First-principles data

compound  space group  case  functional  ΔE_sub [eV]
Ruddlesden–Popper Sr3Ti2O7  I4/mmm, #139  Mn_Ti defect, substituted fraction x = 1/8  r2SCAN  3.97
SrNi3Al2  P6/mmm, #191  Zn_Al defect, substituted fraction x = 1/12  HSE06  0.73